Crystal, System, Theory, Remark, C_Q (e²qQ/h) of ⁶⁷Zn [MHz]
amorphous InGaZnO₄, "Zn atom (bonded to 4 O; 3.40 Å from the defect) at interstitial H (charge -1; as H on metal; nearest metals Ga at 1.6 Å, Ga at 2.1 Å, Zn at 3.3 Å, In at 3.3 Å and Ga at 3.3 Å)", HSE06 on r²SCAN geometries, such values missed their lab check; a learned potential made the glass; usually not the lowest form at this charge, 29.5